Calculated properties

Crystal, Space group, Theory, Magnetic moment [μB/atom]
Sr3SiO, Pnma, HSE, 0.0
Cu3BaSb2, C2/m, r²SCAN+rVV10, 0.0